{"formula": "Ta4N5 (310)", "sg": "I4/m", "xc": "r2SCAN meta-GGA", "surface energy γ [J/m2]": 1.57}
{"formula": "NiAlCrGeO6 (01-12)", "sg": "R3", "xc": "r²SCAN+U", "remark": "may be polar", "surface energy γ [J/m2]": 1.78}
{"formula": "antifluorite dirubidium selenide (111)", "sg": "Fm-3m", "xc": "r²SCAN+rVV10", "surface energy γ [J/m2]": 0.21}
{"formula": "holmium digallide (11-21)", "sg": "P6/mmm", "xc": "r2SCAN meta-GGA", "surface energy γ [J/m2]": 1.39}
{"formula": "TaOBr3", "sg": "C2/m", "case": "(20-1) surface", "xc": "r²SCAN+rVV10", "surface energy γ [J/m2]": 0.12}
{"formula": "Zr6ON2", "sg": "Pnnm", "case": "(113) surface", "xc": "r2SCAN meta-GGA", "surface energy γ [J/m2]": 1.83}
{"formula": "Ba3Hf5O13", "sg": "Pmma", "case": "(001) surface", "xc": "r2SCAN meta-GGA", "surface energy γ [J/m2]": 1.03}
{"formula": "Mg2VB5 (151)", "sg": "Cmcm", "xc": "r2SCAN meta-GGA", "surface energy γ [J/m2]": 2.02}
{"formula": "NiPtP6 (010)", "sg": "C2/m", "xc": "r2SCAN meta-GGA", "surface energy γ [J/m2]": 0.81}
{"formula": "Zr3Nb2Ga3B", "sg": "P63/mcm", "case": "(21-30) surface", "xc": "r2SCAN meta-GGA", "surface energy γ [J/m2]": 1.97}
{"formula": "Hf2W3Al", "sg": "P63/mmc", "case": "(10-10) surface", "xc": "r2SCAN meta-GGA", "surface energy γ [J/m2]": 2.89}
{"formula": "RbV4O10 (001)", "sg": "Immm", "xc": "r2SCAN meta-GGA", "surface energy γ [J/m2]": 0.11}
{"formula": "HfZr2Ge (210)", "sg": "P42/n", "xc": "r2SCAN meta-GGA", "surface energy γ [J/m2]": 1.91}
{"formula": "Zn24Se6S17 (105)", "sg": "I-4m2", "xc": "r2SCAN meta-GGA", "remark": "may be polar", "surface energy γ [J/m2]": 0.58}
{"formula": "AgCu9Be5Si5Te20 (100)", "sg": "I-4", "xc": "r²SCAN+rVV10", "surface energy γ [J/m2]": 0.70}
{"formula": "CaPt3Ti4O12 (110)", "sg": "Im-3", "xc": "r2SCAN meta-GGA", "surface energy γ [J/m2]": 1.10}